First-principles data

Calculations on BaPbIn2I6 (R3) with r2SCAN+rVV10 yield an energy above hull of 91 meV/atom, a cohesive energy of 2.90 eV/atom, a density of 4.69 g/cm³ and a formation energy with spin-orbit coupling of -0.927 eV/atom.
Calculations on LaBi3Mn8O20 (Pm) with r2SCAN+U shifted to the HSE06 gap yield a computed onset above band gap of 0.07 eV, an onset of direct absorption at 10 per μm of 3.21 eV, a direct absorption at 589 nm of 0.00 per μm and an efficiency of an ideal solar cell 0.5 μm thick by direct absorption of 10.1 %.
Calculations on Y3Ga2Si3 (Cmcm) with r²SCAN yield a mean Bader charge (Y) of 1.58 e, a mean Bader charge (Ga) of -0.78 e and a mean Bader charge (Si) of -1.06 e.
With r²SCAN, we obtain for Pd6Ag5Sn (P2/m) a permittivity at 633 nm (ε1) of -8.4 and a permittivity at 633 nm (ε2) of 16.
Calculations on MnIn2Se3S (P1) with r2SCAN+rVV10 yield a mean spins with what they induce (Mn) of 5 μB.
Calculations on TiCu5 (F-43m) with r²SCAN yield a bulk modulus of 158 GPa.
Calculations on VMnNi14 (P4/mmm) with r²SCAN yield a magnetisation of 0.73 T and a spin polarisation at Fermi level of -66 %.
With r2SCAN+U, we obtain for In2V2O7 (Cm) a bulk modulus of 133 GPa.
Calculations on ZrZn2 (P63/mmc) with r²SCAN yield a states at the Fermi level per eV per atom of its element (Zr 4d) of 0.56 and a states at the Fermi level per eV per atom of its element (Zn 3d) of 0.010.
Calculations on MoNiIr (Imm2) with r²SCAN yield a unscreened plasma energy of free electrons of 5.67 eV, a least unscreened plasma energy over polarisations of 3.78 eV, a lowest plasmon of 12.87 eV, a plasmonic quality −ε1/ε2 at 633 nm of 0.01, a sunlight absorbed by an opaque piece of 34 % and a daylight through a 10 nm film of 11 %.
With r²SCAN, we obtain for La3Zn4Sn2 (C2/m) an interband ε2 (3 eV) of 12 and an interband ε2 (5 eV) of 9.4.
Calculations on NaMoH2F8 (Cccm) with r2SCAN+U shifted to the HSE06 gap yield a refractive index at 589 nm (along a) of 1.51, a refractive index at 589 nm (along b) of 1.54 and a refractive index at 589 nm (along c) of 1.53.
With r2SCAN+rVV10, we obtain for Tl2U2SnSe6 (C2/m) a states at the Fermi level per eV per atom of its element (Se 4p) of 0.040.
Calculations on La4RhPt2 (C2/m) with r²SCAN yield a resistivity times mean free path along worst axis of 21.9 ×10⁻¹⁶ Ω m².
With r²SCAN, we obtain for LaPd4Ag (F-43m) a mean Bader charge (La) of 1.62 e, a mean Bader charge (Pd) of -0.39 e and a mean Bader charge (Ag) of -0.07 e.
Calculations on Sr4Pd3Zn (Pmm2) with r²SCAN yield a states at the Fermi level per eV per atom of its element (Sr 4d) of 0.50, a states at the Fermi level per eV per atom of its element (Pd 4d) of 0.11 and a states at the Fermi level per eV per atom of its element (Zn 3d) of 0.005.